compound & case & functional & remark & initial-state O 1s binding-energy shift (relative to its element's mean in the defect-free film) [eV] & initial-state O 1s binding-energy shift (relative to the same atom without the defect) [eV] \\
\hline
low-density a-InGaZnO$_4$ (ρ = 5.24 g/cm³) & O atom (bonded to 2 In, 1 Ga and 1 Zn; 3.29 Å from the defect) at an O vacancy holding one H (charge +1; as H on metal; the missing O was bonded to 1 In, 1 Ga and 1 Zn; nearest metals Zn at 1.9 Å, In at 2.2 Å, Zn at 2.7 Å, Ga at 2.9 Å and In at 3.2 Å) & DFT-r2SCAN & not checked against measurements; a learned potential made the glass; without the cell's charged background, about 0.2 eV higher per unit of positive charge; with the core hole its sign may differ & 0.32 & -0.01 \\